Computed values

formula	case	functional	remark	vertical ionization energy from occupied level 31 (counted from the HOMO, degenerate levels as one) [eV]
gaseous Ru(cod)(CO)3	name: tricarbonyl(1,5-cyclooctadiene)ruthenium	G0W0@ωB97X-D3(BJ)//ωB97X-D3(BJ)	not checked against measurements	34.3